[r²SCAN+rVV10] α-cristobalite SiO2(101) with 4.9 Q3 silanols (single Si-OH) per nm², reaction O-Mn(iPr-amd)* + H2O → O-Mn(OH)* + HiPr-amd (co-reactant's ligand exchange; following O-H* + Mn(iPr-amd)2 → O-Mn(iPr-amd)* + HiPr-amd; the grafted Mn is bonded to one O and one OH of the surface; iPr-amd = N,N'-diisopropylacetamidinato), 1.63 nm² surface cell: new Mn-O bond length in the product = 1.90 Å
[HSE06 hybrid DFT] m-zirconium oxide, La_Zr–V_O complex, charge -2, spin 1/2, on the O site with 3 Zr at a mean 2.09 Å, about C1 symmetry, nucleus: Zr with 7 O at 2.11 to 2.26 Å, 3.27 Å from the atom with the most spin (remark: hardly checked against measurements for such a metal; much of the isotropic part may be the PAW potential's error; the isotropic part is numerically unsure by about 3 MHz; the orbital term is left out, and may be large; the isotropic part lacks core polarization): a_iso(⁹¹Zr) = 26.6 MHz
[r2SCAN meta-GGA] amorphous Ga-Zn oxide (Ga:Zn = 1:1), O atom (bonded to 1 Ga and 2 Zn; 3.42 Å from the defect) at an O vacancy (charge +2; the missing O was bonded to 1 Ga and 2 Zn; nearest metals Ga at 2.3 Å, Zn at 2.4 Å, Zn at 2.9 Å, Ga at 2.9 Å and Ga at 3.1 Å) (remark: not checked against measurements; a learned potential made the glass; without the cell's charged background, about 0.2 eV higher per unit of positive charge; with the core hole its sign may differ): initial-state O 1s core-level shift (CLS) from the mean O binding energy in the defect-free film = 0.03 eV, initial-state chemical shift of the O 1s XPS binding energy from the same atom's defect-free value = 0.24 eV
[HSE06 hybrid DFT] aluminum nitride, Ta_Al center, charge +1, spin 1/2, about Cs symmetry, nucleus: Al with 4 N at 1.86 to 1.90 Å, 3.2 Å from the atom with the most spin, mean of 2 alike (remark: the sign means little, as η is near 1): quadrupole coupling constant C_Q(²⁷Al) = -3.65 MHz, quadrupole asymmetry parameter = 0.99
[RPBE on r²SCAN geometries] an extra Au atom in amorphous Ru70Ta30, relaxed from the largest voids, mean over sites (remark: the same calculation in r2SCAN missed its lab check; a learned potential made the glass; single hops understate the barrier to diffusion): lowest barrier for a single hop = 1.83 eV
[r2SCAN meta-GGA] fcc Rh Σ9 (221)[1-10] symmetrical tilt grain boundary with Ta impurity, Rh substitutional site, 1.7 Å off the boundary plane, 1 solute/0.87 nm² (remark: this method missed its lab check): segregation energy from substitutional solution in bulk rhodium (negative when the solute is bound) = 0.16 eV
[G0W0@ωB97X-D3(BJ)//ωB97X-D3(BJ)] gaseous BMe2Ph, name: dimethyl(phenyl)borane: ionisation energy of occupied level 7, counted from the highest, degenerate levels grouped = 14.2 eV, ionisation energy of occupied level 8, counted from the highest, degenerate levels grouped = 14.5 eV, ionisation energy of occupied level 9, counted from the highest, degenerate levels grouped = 14.6 eV, ionisation energy of occupied level 10, counted from the highest, degenerate levels grouped = 14.9 eV, ionisation energy of occupied level 11, counted from the highest, degenerate levels grouped = 15.0 eV, ionisation energy of occupied level 12, counted from the highest, degenerate levels grouped = 15.9 eV
[HSE06 hybrid DFT] ZnMgSe2 (P-4m2, no. 115), Pd_i center, ordered alloy (remark: a lower state may be missing; less sure for a partly filled d or f shell; the host's gap may be too narrow; this method missed its lab check): (+1/0) donor level above the valence band = 0.80 eV, (+1/0) donor level below the conduction band = 2.14 eV